Ta3Sb(PO4)6 (R3, No. 146) was studied in r2SCAN, where its calculated band gap equals 2.71 eV.